| compound | symmetry | functional | net magnetic moment [μB/atom] |
|---|---|---|---|
| SrSCl | Immm | r²SCAN | 0.00 |